Simulation summary

* ordered In<sub>0.8</sub>Ga<sub>0.2</sub>As<sub>0.6</sub>Sb<sub>0.4</sub> [Imm2, no. 44]: OFR2 theoretical band gap 0.00 eV